Bi2SnTe4 (R-3m): theory against experiment

Formation energy
- calculated, vdW-DF-cx: -0.238 eV/atom
- calculated, r2SCAN: -0.273 eV/atom
- calculated, PBE: -0.259 eV/atom
- calculated, vdW-DF3-opt2: -0.25 eV/atom
- calculated, r2SCAN+rVV10: -0.276 eV/atom
- calculated, rev-vdW-DF2: -0.254 eV/atom
- calculated, HSE06+D3: -0.274 eV/atom
- calculated, SCAN+rVV10: -0.173 eV/atom
- calculated, rVV10: -0.253 eV/atom
- calculated, HSE06: -0.266 eV/atom
- calculated, optB86b-vdW: -0.261 eV/atom
- calculated, LDA: -0.248 eV/atom
- calculated, HSEsol: -0.26 eV/atom
- lab: -170.5 kJ/mol, or -0.2524 eV/atom (formation enthalpy, 298 K, EMF)